RPBE//r2SCAN+rVV10 run on bare CoO(100), reaction Co* + BF3(g) → [1 B in Co's place, with 1 F adsorbed]* + CoF2(g) at a top Co atom (originally bonded to 5 O), 1.42 nm² cell (remark: not checked against measurements; its electronic state is in doubt) finished: conversion energy ΔE_conv = 1.08 eV